Simulation summary

At the LAK on r2SCAN geometries level, an H atom (of a hydroxyl; nearest O at 0.979 and 1.95 Å; its O has Zn at 2.01 Å (which has 5 O), In at 2.14 Å (5 O)) at an O vacancy holding two H (charge +2; as one H on metal and a hydroxyl; the missing O was bonded to 2 In and 1 Ga; nearest metals Ga at 1.8 Å, In at 2.4 Å, Zn at 2.9 Å, In at 3.0 Å and In at 3.7 Å) in amorphous InGaZnO4 generated with a cooling rate of 270 K/ps (remark: such values missed their lab check, which had only other elements; a learned potential made the glass) shows a C_Q (e²qQ/h) of ²H of 0.252 MHz and an electric field gradient asymmetry parameter of 0.06. According to optB88-vdW//rev-vdW-DF2, SiCl3 adsorbed on the W (110) facet (remark: the same calculation in rev-vdW-DF2 missed its lab check; some starts fell apart, so it may be short-lived) has an E_form (ref. HCl(g), SiH4(g), H2(g)) of -4.47 eV. At the r2SCAN ΔSCF on r2SCAN+rVV10 geometries level, a C atom (bonded to 2 H and O, and to Si of the surface) of intact adsorbed HCHO on (111)-oriented CoSi2 with a bare surface ending in the atomic planes Si, Co, Si (adsorbed at a surface density of 0.91 × 10¹⁴ per cm²) (remark: its lab check passed, but had no case like this) shows a C 1s binding energy (referenced to the Fermi level, calibrated to one measured line) of 284.99 eV. At the LDA level, wurtzite AlN with Y on 16.7% of the cation sites ((0001) film at 0% biaxial strain, one quasi-random Al40Y8N48 cell) (remark: the same calculation in r2SCAN+rVV10 missed its lab check) shows an ε∞ perpendicular to c of 5.07 and an εzz^∞ (z ∥ c) of 5.22. According to RPBE//rev-vdW-DF2, the reaction Al(hfac)(CH3)* → Al(CH3)* + hfac* on Rh(111) (hfac: hexafluoroacetylacetonate) (remark: this method puts whole depositions too far uphill) has a reaction energy for separately adsorbed reactants and products of 0.97 eV. According to r2SCAN + harmonic transition-state theory, unsaturated Si bond on an Si atom bonded to one Ge, one O and one Si near the interface of HfO2/SiO2 on Si0.5Ge0.5(001) with the in-plane lattice constant of Si (0.4 Å into the Si0.5Ge0.5 from interface 4, the lower (001) face of Si0.5Ge0.5 against SiO2, total charge +1, reaction: Si-H + H on an anion → bare Si + H2) (remark: one path at one site in one model; the reactants have a lower arrangement; only H's modes are counted; no tunnelling; the same calculation in HSE06 missed its lab check) has a KIE (kH/kD) of the forward reaction at 125 °C of 6.0 and a KIE (kH/kD) of the forward reaction at 400 °C of 3.0. According to rev-vdW-DF2, CH3C(CH)O* → CH3C(C)O* + H* on Mo(110) (remark: this method missed its lab check) has an ETS − EIS, with the adsorbed reactant as initial state of 0.70 eV. At the transition-state theory on HSE06-D3(BJ)//r2SCAN+rVV10 level, the reaction O-H* + Ru(cymene)(chd) → O-Ru(cymene)(chd·H)* (Ru(cymene)(chd) = (1,3-cyclohexadiene)(p-cymene)ruthenium) on amorphous Al2O3 with 7.2 OH per 100 Å² of surface (A = 1.11 nm², P = 10 Pa) (remark: r2SCAN+rVV10 missed its lab check on sticking probabilities; a lower path may exist; crowded by its periodic images; includes a surface proton's move; one patch of a glass that a learned potential made; the saddle may be that of another motion; the slab has a lower form) shows an Arrhenius activation energy of the surface reaction starting from the adsorbed state at 250 °C of 1.11 eV, a log10 of the first-order rate constant for reaction of the adsorbed species, in s⁻¹, at 250 °C of 0.8 and a log10 of the gross forward rate per site in s⁻¹ at 250 °C, not corrected for the reverse reaction of -1.1. At the rev-vdW-DF2 level, the reaction Ru(PhEt)(chd)* + O* → Ru(cyclo[CH2CHCHCHCHCH])(PhEt)* + OH* on Ru(0001) precovered with 7.5 O per nm² (1.59 nm² cell, PhEt: ethylbenzene, chd: 1,3-cyclohexadiene) (remark: this method missed its lab check on clean surfaces' barriers) shows an Ea relative to separately adsorbed reactants of 1.02 eV. At the LDA + Kubo-Greenwood on PBEsol geometries level, randomly placed F atoms on Rh sites in RhAl (Pm-3m) (2.8 per 100 lattice sites, or 6% of the Rh sites, atoms at rest, averaged over directions) (remark: not checked against measurements; many defects may have changed form on relaxing) shows a ρ_res of 75.7 μΩ cm and a residual resistivity per unit defect concentration of 27 μΩ cm per % of sites. At the r2SCAN+rVV10 level, O-substituted β-Si3N4(10-10) (initially bare, 2 N → 3 O per site, 3.0 sites/nm²) (surface area of 1.32 nm² per cell) (remark: a rebuilt layer, which a real surface needn't reach; from a provisional projection; this coverage is unstable against its neighbours, or a lower structure was missed) shows a mean O-Si ICOHP for added oxygen bonded to 2 Si of -8.39 eV and a mean BO(O–Si) by ICOBI, added O bonded to 2 Si of 0.74. According to r2SCAN, an O atom (bonded to 2 In and 1 Ga; 3.55 Å from the defect) at an O vacancy holding one H (charge -1; as H on metal; the missing O was bonded to 4 In; nearest metals In at 2.0 Å, In at 2.1 Å, In at 2.2 Å, In at 2.8 Å and Ga at 3.3 Å) in a-In-Ga-O (cation ratio In:Ga = 1:2) (remark: such values missed their lab check; a learned potential made the glass; metals trap two of the electrons, and in HSE06 such forms are almost never as stable as charge +1; the sign means little, as η is near 1) has a ¹⁷O QCC (C_Q) of 3.33 MHz and an electric field gradient asymmetry parameter of 0.96. At the r2SCAN ΔSCF on r2SCAN+rVV10 geometries level, a surface Ni atom (bonded to H and 4 Si, and to Si of the adsorbate; 0.2 Å above the adsorbate-free surface's top heavy atom; one of 2 alike) beside intact adsorbed Si2H6 on bare NiSi(010), in the setting Pnma, whose b is the shortest axis (coverage 0.89 per nm²) (remark: its lab check passed, but had no case like this; the thin slab distorts; the surface is metastable, as it has a lower form; its calibration, in a metal, may not carry over; at best metastable, as a reacted form is lower) shows a Ni 2p3/2 binding energy (referenced to the Fermi level, calibrated to one measured line) of 853.47 eV. According to r2SCAN with semicore states, an O atom (bonded to 4 In at 2.15 to 2.24 Å) in a-In-Zn-O (cation ratio In:Zn = 5:1) (pristine, quenched model 1) (remark: such values missed their lab check; a learned potential made the glass) has a ¹⁷O QCC (C_Q) of 2.94 MHz. At the PW6B95-D3(BJ)//ωB97X-D3(BJ) level, gas-phase ligand exchange between NbF5 and SiCl4 to form NbClF4 and SiCl3F (remark: not checked against measurements) shows a ΔrH(298 K) of -25.3 kJ/mol. At the r2SCAN+rVV10 level, a w-Al0.67Sc0.33N(0001) capacitor with RuO2-terminated SrRuO3(001) electrodes under short-circuit boundary conditions (8 cation planes thick, ordered alloy with zigzag chains of the rarer cation, cubic perovskite SrRuO3 strained to fit the film, single domain, planes counted from the interface that the polarization points away from) (remark: not checked against measurements; the electrode is strained by up to 6.2%; an electrode reconstructed; an interface reacted) shows an out-of-plane polar cation–anion displacement δz in cation plane 1 of 0.78 Å, an out-of-plane polar cation–anion displacement δz in cation plane 2 of 0.45 Å, an out-of-plane polar cation–anion displacement δz in cation plane 3 of 0.44 Å, an out-of-plane polar cation–anion displacement δz in cation plane 4 of 0.44 Å, an out-of-plane polar cation–anion displacement δz in cation plane 5 of 0.45 Å and an out-of-plane polar cation–anion displacement δz in cation plane 6 of 0.45 Å.